PBEsol run on TiW (#11), (001)-oriented surface, 5.1 Å film finished: E_surf = 2.63 J m⁻²
PET-MAD-S 1.6 (machine-learned potential) run on pyrite-type PdSb2, (001)-oriented surface, 9.7 Å film (remark: doubtful: the cells may differ in a second way, such as a distortion that only some of them made, so their differences needn't come from the stated change) finished: E_surf = 0.58 J m⁻²
LDA run on MgCd2C3N6 (#12), (010)-oriented surface, 15.5 Å film (remark: doubtful: it includes the strain energy of another functional's geometry) finished: E_surf = 0.67 J m⁻²
EAM (force field) run on Cu3Al (#11), (010)-oriented surface, 6.7 Å film finished: E_surf = 1.50 J m⁻²
r2SCAN run on SnCdSeTe (#160), (11-20)-oriented surface, 4.3 Å film (remark: doubtful: it includes the strain energy of another functional's geometry) finished: E_surf = 0.12 J m⁻²
PBE run on gamma-MoC (P-6m2), (11-20) surface, 4.4 Å film finished: E_surf = 3.36 J m⁻²
PET-MAD-S 1.6 (machine-learned potential) run on WMoC (#156), (11-20)-oriented surface, 7.6 Å film finished: E_surf = 3.40 J m⁻²
PBE run on half-Heusler YPtSb, (110)-oriented surface, 6.9 Å film finished: E_surf = 1.12 J m⁻²
PET-OMAD-S (machine-learned potential) run on B2NP (P3m1), (11-20) surface, 4.3 Å film finished: E_surf = 0.72 J m⁻²
PET-OMat-S (machine-learned potential) run on Co3Se4 (C2/m), (001) surface, 15.8 Å film finished: E_surf = 1.03 J m⁻²
PBEsol run on CoNiGeSi (#26), (010)-oriented surface, 5.8 Å film finished: E_surf = 2.29 J m⁻²
r2SCAN run on ordered Ga0.4Al0.6P0.2Sb0.8 (#160), (11-20)-oriented surface, 6.4 Å film finished: E_surf = 0.64 J m⁻²
revTPSS run on In2AlN3 (Imm2), (010) surface, 20.3 Å film (remark: doubtful: it includes the strain energy of another functional's geometry) finished: E_surf = 1.61 J m⁻²
AM05 run on PbCrO4 (#14), (001)-oriented surface, 10.4 Å film (remark: doubtful: it includes the strain energy of another functional's geometry) finished: E_surf = 0.18 J m⁻²
PBEsol run on hexagonal close-packed Zr, (0001)-oriented surface, 5.2 Å film finished: E_surf = 1.69 J m⁻²; vs expt.: Zr (α (hcp), P63/mmc): mean surface energy = 1.9 J/m²
PBE+D3 run on LuIn3 (Pm-3m), (111) surface, 10.3 Å film (remark: doubtful: it includes the strain energy of another functional's geometry) finished: E_surf = 0.91 J m⁻²
PET-MAD-S 1.6 (machine-learned potential) run on Hf2MnCo (#123), (110)-oriented surface, 8.8 Å film finished: E_surf = 2.57 J m⁻²
PBEsol run on hcp Ag, (10-10)-oriented surface, 9.9 Å film finished: E_surf = 1.01 J m⁻²; vs expt.: Ag (Fm-3m): mean surface energy = 1.12 J/m² (polycrystal)
PW91 run on Nb3TiO8 (Cmmm), (010) surface, 10.4 Å film (remark: doubtful: it includes the strain energy of another functional's geometry) finished: E_surf = 0.68 J m⁻²
PBEsol run on TaNbC2 (P-6m2), (11-20) surface, 3.7 Å film finished: E_surf = 2.36 J m⁻²
revPBE run on Al3PAs2 (Cc), (010) surface, 11.9 Å film (remark: doubtful: it includes the strain energy of another functional's geometry) finished: E_surf = 0.71 J m⁻²
PBEsol run on KLaTi2O6 (#121), (100)-oriented surface, 10.9 Å film finished: E_surf = 0.94 J m⁻²
PBE+D3(BJ) run on In5P2As3 (R3m), (11-20) surface, 8.6 Å film (remark: doubtful: it includes the strain energy of another functional's geometry) finished: E_surf = 0.71 J m⁻²
PBEsol run on Heusler Ru2FeSn, (110)-oriented surface, 4.3 Å film finished: E_surf = 1.91 J m⁻²
PBE run on B1 HfC, (001)-oriented surface, 18.4 Å film (remark: doubtful: it includes the strain energy of another functional's geometry) finished: E_surf = 1.73 J m⁻²; vs expt.: HfC (phase not stated): mean surface energy = 2.13 J/m² (1723 K, multiphase equilibrium)
PET-OMat-S (machine-learned potential) run on hcp Al (P63/mmc), (11-20) surface, 8.5 Å film finished: E_surf = 0.87 J m⁻²; vs expt.: Al (Fm-3m): mean surface energy = 0.98 J/m² (crystal-vapor)
PBEsol run on TiZrCN (#123), (110)-oriented surface, 11.2 Å film finished: E_surf = 1.39 J m⁻²
MACE-MPA-0 (machine-learned potential) run on TaW (#65), (010)-oriented surface, 18.5 Å film finished: E_surf = 2.78 J m⁻²
PET-OMAD-S+D3(BJ) (machine-learned potential) run on GaAlO3 (#148), (0001)-oriented surface, 8.8 Å film finished: E_surf = 1.55 J m⁻²
PBEsol run on rhombohedral YOF (R-3m), (0001) surface, 12.5 Å film finished: E_surf = 1.09 J m⁻²
PBE run on CoPdSi2 (#4), (100)-oriented surface, 9.2 Å film finished: E_surf = 0.84 J m⁻²
r2SCAN+D4 run on zinc-blende MgO, (110)-oriented surface, 4.9 Å film (remark: doubtful: it includes the strain energy of another functional's geometry) finished: E_surf = 1.58 J m⁻²; vs expt.: MgO (Fm-3m): mean surface energy = 1.2 J/m² (approximate experimental value)